Li2PdGe (space group F-43m), wavelength: 633, thickness: 10 by r²SCAN, from the optical spectrum → Drude plasma frequency 7.45 eV
double perovskite ScCa2SbO6 by DFT-HSE06 → HSE06 lattice thermal conductivity in the a direction at 300 K from the phonon BTE 6.53 W/m-K, lattice thermal conductivity along the b axis at 300 K from the Boltzmann transport equation with HSE06 6.48 W/m-K, lattice part of the thermal conductivity parallel to c at 300 K (Boltzmann transport theory, HSE06 hybrid DFT) 6.87 W/m-K, MFP below which phonons contribute 50% of κ_lat at 300 K (HSE06, BTE) 41.1 nm, Tr(κL)/3 of the isotope-pure crystal at 300 K from the phonon Boltzmann equation with HSE06 6.72 W/m-K, fraction of the scattering of heat-carrying phonons arising from four-phonon (4ph) processes in an HSE06 Boltzmann transport calculation at 300 K 9.0 %
(103) IrErGe2 surface (space group Immm) by DFT-r2SCAN → E_vac − EF 4.07 eV
VScSi (space group P4/nmm) by DFT-PBEsol → D_calc 4.25 g/cm³, E_compound − E_competing phases 23 meV atom⁻¹, D(EF) 0.99 per eV per atom
TiNa2Rb2O4 (space group I-42m) by DFT-r2SCAN → heat of formation -2.23 eV per atom
AgAlSnS4 (space group I-4) by DFT-HSE06 → computed electronic band gap 2.82 eV
Mo2RuSe4 (space group P-1) by G₀W₀@r²SCAN → fast impact-ionisation onset E_onset (electrons, G0W0) 3.2 eV, computed Eg (G0W0, as used in the ionization rates) 0.98 eV, onset energy of fast impact ionization for holes (G0W0) 3.3 eV, G_0W_0 lifetime τe at E − E_CBM = 15 eV 0.56 fs [expt.: Mo2RuSe4 (Chevrel phase, R-3): band gap 1.3 eV]
(102) AgPm2 surface (space group P4/mmm) by DFT-r2SCAN → surface energy γ 1.00 J/m²
Ir3Si5 (space group P21/c) by DFT-r2SCAN → magnetic moment 0.00 μB/atom
MoMnN2 (space group P63/mmc) by DFT-r2SCAN → computed lowest direct bandgap 1.06 eV
SnAsS (space group P-1) by r²SCAN+rVV10 → magnetic moment 0.00 μB/atom
Ni4Mn (space group Cmmm) by DFT-r2SCAN → D_calc 8.72 g/cm³, E_compound − E_competing phases 2 meV atom⁻¹, cohesive energy 4.51 eV per atom, D(EF) 0.55 per eV per atom